First-principles data

According to r2SCAN, ThH2Po (Pmmn) has an electrons per atom (filled shells, Po 6p) of 4.3 and a band centre from the valence band top (filled shells, Po 6p) of -2.27 eV.
According to r2SCAN+rVV10, GaHf2Te4 (C2/m) has an electrons per atom (filled shells, Te 5p) of 4.3 and a band centre from the Fermi level (filled shells, Te 5p) of -3.40 eV.
At the r2SCAN level, Sr3Au6Sn2Si (P-3m1) shows an electrons per atom (filled shells, Au 5d) of 9.7, a band centre from the Fermi level (filled shells, Au 5d) of -4.85 eV, an electrons per atom (filled shells, Sn 5s) of 1.7, a band centre from the Fermi level (filled shells, Sn 5s) of -7.08 eV, an electrons per atom (filled shells, Sn 5p) of 3.2 and a band centre from the Fermi level (filled shells, Sn 5p) of -2.30 eV.
At the r2SCAN level, Ni3Pb2S2 (R-3m) shows an electrons per atom (filled shells, Ni 3d) of 8.9, a band centre from the Fermi level (filled shells, Ni 3d) of -1.78 eV, an electrons per atom (filled shells, Pb 6s) of 1.8, a band centre from the Fermi level (filled shells, Pb 6s) of -8.58 eV, an electrons per atom (filled shells, Pb 6p) of 2.2 and a band centre from the Fermi level (filled shells, Pb 6p) of -3.47 eV.
According to r2SCAN, Mg3In3Sn2 (Pmmm) has an electrons per atom (filled shells, Sn 5p) of 3.1 and a band centre from the Fermi level (filled shells, Sn 5p) of -3.01 eV.
According to r2SCAN+U, PbYPuO6 (P-31c) has an electrons per atom (filled shells, Pb 6s) of 1.8, a band centre from the valence band top (filled shells, Pb 6s) of -5.40 eV, an electrons per atom (filled shells, Pb 6p) of 0.8, a band centre from the valence band top (filled shells, Pb 6p) of -3.25 eV, an electrons per atom (filled shells, Y 4d) of 1.1 and a band centre from the valence band top (filled shells, Y 4d) of -2.75 eV.
At the r2SCAN level, Sr2Au4Ga3Sn (P-4m2) shows an electrons per atom (filled shells, Sn 5s) of 1.5, a band centre from the Fermi level (filled shells, Sn 5s) of -7.50 eV, an electrons per atom (filled shells, Sn 5p) of 3.0 and a band centre from the Fermi level (filled shells, Sn 5p) of -3.21 eV.
According to r2SCAN, Fr3WH7 (Fmm2) has an electrons per atom (filled shells, W 5d) of 4.9, a band centre from the valence band top (filled shells, W 5d) of -1.81 eV, an electrons per atom (filled shells, H 1s) of 1.4 and a band centre from the valence band top (filled shells, H 1s) of -2.76 eV.